MVS predicts that Mg2Cd2SeTe3 (space group Fmm2) has a calculated minimum direct band gap of 2.785 eV. mBEEF gives CaS2 (space group C2/c, monoclinic) a calculated minimum direct band gap of 1.955 eV. HSE06 hybrid DFT predicts that BaAlGaSe4 (space group Ama2, orthorhombic) has a calculated minimum direct band gap of 3.478 eV. DFT (PBEsol) predicts that ordered Sc0.5Al0.5N (space group R-3m, rhombohedral) (+2% biaxial strain in the (0001) plane) has a calculated minimum direct band gap of 1.636 eV. AK13 gives InAlB2P4 (space group Pmm2, orthorhombic) (at 7.5 GPa) a calculated minimum direct band gap of 1.064 eV. HSE06 hybrid DFT predicts that CuInSnTe4 (space group I-4, tetragonal) has a calculated minimum direct band gap of 1.266 eV. vdW-DF3-opt1 gives In2Al2P3Sb (space group Amm2, orthorhombic) a calculated minimum direct band gap of 0.487 eV. GW (G0W0@r²SCAN) predicts that Pb2Hg3Te5 (space group I-4m2, tetragonal) has a calculated minimum direct band gap of 1.091 eV. GW (G0W0@PBEsol) gives Al5C3N (space group P63mc) (+3% biaxial strain in the (10-10) plane, other dimensions held) a calculated minimum direct band gap of 2.436 eV. r²SCAN+SOC gives Cd3ZnSe3Te (space group Pm, monoclinic) a calculated minimum direct band gap of 0.995 eV. RS-DDH gives SrLi2GeS2Se2 (space group C2) (+1% biaxial strain in the (001) plane) a calculated minimum direct band gap of 3.022 eV. GW (G0W0@HSE06) predicts that Ga2SnTe (space group I-42d, tetragonal) has a calculated minimum direct band gap of 0.858 eV. HSE06 hybrid DFT gives BeZnTe2 (space group P3m1, trigonal) (-2.25% biaxial strain in the (0001) plane) a calculated minimum direct band gap of 2.800 eV. HSE06 hybrid DFT gives MgZn4S3Te2 (space group Imm2, orthorhombic) (+2% uniaxial strain along [100]) a calculated minimum direct band gap of 2.156 eV. r2SCAN meta-GGA gives TlSrSCl (space group R3m, rhombohedral) a calculated minimum direct band gap of 3.110 eV. evGW0@r²SCAN predicts that MgCd2Se3 (space group P3m1, trigonal) has a calculated minimum direct band gap of 2.133 eV. mBEEF gives RbNa4CuO2Se (space group P4/mmm, tetragonal) (on the lattice of KNa4CuO2Se) a calculated minimum direct band gap of 2.263 eV. evGW@r²SCAN predicts that Cs2KCl3 (space group P-3m1, trigonal) has a calculated minimum direct band gap of 8.558 eV. GFN1-xTB (tight binding) gives SnSi7 (space group Cmm2) (remark: doubtful: the gap is so narrow that the bands may be crossed or inverted) a calculated minimum direct band gap of 0.364 eV. WC gives BaSnTe2 (space group R-3m, rhombohedral) a calculated minimum direct band gap of 1.224 eV. HSE06 hybrid DFT gives InAl4SbAs4 (space group Imm2) a calculated minimum direct band gap of 1.652 eV. HSE06+D3 gives RuO4 (space group I-42m, tetragonal) (at 6 GPa) a calculated minimum direct band gap of 3.481 eV. EV93 gives InBN2 (space group P-4m2, tetragonal) (+1.5% biaxial strain in the (110) plane) a calculated minimum direct band gap of 0.761 eV. HSE06 hybrid DFT gives Si5C3 (space group I-42m, tetragonal) (+3% uniaxial strain along [001]) a calculated minimum direct band gap of 1.024 eV. WC predicts that YAgS2 (space group P-3m1) has a calculated minimum direct band gap of 1.517 eV. HSE06 hybrid DFT predicts that GaAlS2Se (space group Cm, monoclinic) (-0.5% biaxial strain in the (100) plane) has a calculated minimum direct band gap of 3.100 eV, a strain energy of 0.317 meV per atom and an avg. in-plane stress (+ = tension) of -0.439 GPa. Experiment gives Hg0.25Cd0.75Te (alloy, F-43m) an optical gap of 1.03 eV (film, electrodeposited, annealed at 300 C, optical absorption). HISS+SOC predicts that ordered Hg0.25Cd0.75Te (space group I-42m, tetragonal) has a calculated minimum direct band gap of 1.079 eV. AM05 gives Sr2LuBiO6 (space group C2/m, monoclinic) a calculated minimum direct band gap of 1.523 eV. HSE06 hybrid DFT predicts that K2YO6I (space group Fm-3m, cubic) (+3% biaxial strain in the (001) plane) has a calculated minimum direct band gap of 4.023 eV, a strain energy of 20.63 meV per atom and an avg. in-plane stress (+ = tension) of 7.293 GPa. HSE06 hybrid DFT gives CaInSnH (space group P3m1, trigonal) a calculated minimum direct band gap of 1.424 eV. CAM-B3LYP gives Cu2CdSiSe3Te (space group Cm) a calculated minimum direct band gap of 3.923 eV. DFT-LDA gives ordered Cs0.75Rb0.25Br (space group Cmmm, orthorhombic) (+3% uniaxial strain along [001]) a calculated minimum direct band gap of 3.851 eV.